Ba3YInSb4 (space group Pnma) was studied in r2SCAN, where its volume equals 38.0 Å³/atom.

Mn(SO4)2 (space group P-3) was studied in r2SCAN+U+rVV10, where its volume equals 11.6 Å³/atom.

ScFeRu2B2 (space group P-6m2) was studied in r2SCAN, where its volume equals 12.6 Å³/atom.

Within r2SCAN, TiVN2 (space group P2/c) is found to have a volume of 9.3 Å³/atom.

Ca2Ag2SiO5 (space group P-1) was studied in r2SCAN, where its volume equals 13.9 Å³/atom.

Within r2SCAN, antiperovskite Mn3HgN (space group Pm-3m) is found to have a volume of 13.8 Å³/atom.

Fe3Se2S (space group Pmmn) was studied in r2SCAN, where its volume equals 21.5 Å³/atom.

ordered Na0.5Li0.5TiHF6 (space group P1) was studied in r2SCAN, where its volume equals 12.8 Å³/atom.

Ba2LuO3(O2) (space group Pmmn) was studied in r2SCAN, where its volume equals 16.7 Å³/atom.

Within r2SCAN, Mg2RuO4 (space group Imma) is found to have a volume of 10.9 Å³/atom.

Within r2SCAN, BaMoS3 (space group P-1) is found to have a volume of 24.2 Å³/atom.

Within r2SCAN, Zr5Pb3O (space group P63/mcm) is found to have a volume of 20.5 Å³/atom.

LaCo3Ga2 (space group P6/mmm) was studied in r2SCAN, where its volume equals 15.8 Å³/atom.

Within r2SCANh, Cs3Ge8Bi (space group Imm2) is found to have a volume of 39.7 Å³/atom.

Within r2SCAN, V11Mn8Al5 (space group P4/mmm) is found to have a volume of 13.8 Å³/atom.

Within r2SCAN, CaFe2ScN3 (space group P21/m) is found to have a volume of 12.1 Å³/atom.

Within r2SCAN, Ga7Ge2 (space group Cmce) is found to have a volume of 19.6 Å³/atom.

Ti4FeC3 (space group Pmma) was studied in r2SCAN, where its volume equals 11.7 Å³/atom.

Within r2SCAN, Li2CoSn5 (space group C2) is found to have a volume of 23.7 Å³/atom.

Within PBE0, Ba2Tc3O8 (space group Cmmm) is found to have a volume of 12.5 Å³/atom.

ordered In0.5GaAl0.5O3 (space group Pna21) was studied in r2SCAN, where its volume equals 10.7 Å³/atom.

BiSbS (space group P3m1) was studied in r2SCAN+rVV10, where its volume equals 29.0 Å³/atom.

Within r2SCAN, HfMnNiZn2Ge4 (space group P3m1) is found to have a volume of 18.1 Å³/atom.

FeSi-type CoSi was studied in r2SCAN, where its volume equals 10.5 Å³/atom.